CH3CHC(O)CHCHCCH adsorbed on Mo(110) by rev-vdW-DF2 -> smallest bond length between C of the adsorbate and Mo of the surface 2.19 angstrom, smallest bond length between O of the adsorbate and Mo of the surface 2.13 angstrom, maximum C-C bond length within the adsorbate 1.52 angstrom, C–O bond length in the adsorbate 1.37 angstrom